DFT results

PBEsol run on Cu3Al in Pmmn finished: cell volume per atom = 11.9 A^3/atom